Simulation summary

When the reaction SiH3CH3(g) + H* → SiH2CH3* + H2(g) (exchange with a surface group; the molecule's Si atom gives one of its own H atoms to the leaving group, and takes the surface's) at a surface Si atom on Si(110):H (1.25 nm² supercell) is calculated with transition-state theory on RPBE//r²SCAN+rVV10 (remark: not checked against measurements; a lower path may exist), the lg(r/s⁻¹) per vacant site for reaction from the gas phase at 400 °C and 1 Torr is -15.1, the lg(r/s⁻¹) per vacant site for reaction from the gas phase at 600 °C and 1 Torr is -10.6, the lg(r/s⁻¹) per vacant site for reaction from the gas phase at 800 °C and 1 Torr is -7.7 and the lg(r/s⁻¹) per vacant site for reaction from the gas phase at 1000 °C and 1 Torr is -5.7.